DFT results

- trigonal CuAl2 (P-3m1), tin replacing aluminum (SnAl), 1 in 18: MACE-MPA-0 (machine-learned potential) substitution energy 0.8 eV
- monoclinic NbTa4C5 (C2/m), nitrogen replacing carbon (NC) (next to 6 Ta), 1 in 15: DFT (PBE) substitution energy -0.8 eV
- hexagonal MoNbSe4 (P-6m2), bismuth replacing molybdenum (BiMo), 1 in 4: rev-vdW-DF2 substitution energy 4.2 eV
- monoclinic InCuF4 (C2/m), tin replacing indium (SnIn), 1 in 5: RPBE (remark: doubtful: it includes the strain energy of another functional's geometry) substitution energy -0.1 eV
- trigonal BiSb5Te6 (P3m1), selenium replacing tellurium (SeTe) (site 1 of 6), 1 in 18: MACE-MPA-0+D3(BJ) (machine-learned potential) substitution energy -0.2 eV
- AlB2-type hafnium diboride, carbon replacing boron (CB), 1 in 16: DFT (r2SCAN) substitution energy 2.2 eV
- hexagonal YBe2N2Br (P-6m2), selenium replacing bromine (SeBr), 1 in 4: PET-OMat-S (machine-learned potential) substitution energy 0.7 eV
- monoclinic Al3GaIn2N6 (Cm), carbon replacing nitrogen (CN) (next to 3 Al and 1 In), 1 in 18: PBEsol+D3(BJ) (remark: doubtful: it includes the strain energy of another functional's geometry) substitution energy 5.0 eV
- NiSi2 (Fm-3m), As substituting for Si, 1 in 16: PET-MAD-S 1.6 (machine-learned potential) substitution energy 1.2 eV
- trigonal NbZr2N3 (P-3m1), fluorine replacing nitrogen (FN) (next to 6 Zr), 1 in 12: DFT (PBE) substitution energy 0.5 eV
- rhombohedral tetraaluminium tricarbide, magnesium replacing aluminum (MgAl) (site 1 of 2), 1 in 16: PET-OMat-S (machine-learned potential) substitution energy 2.4 eV
- mitrofanovite Pt3Te4, phosphorus replacing tellurium (PTe) (site 2 of 2), 1 in 16: DFT (LDA) (remark: doubtful: it includes the strain energy of another functional's geometry) substitution energy 0.5 eV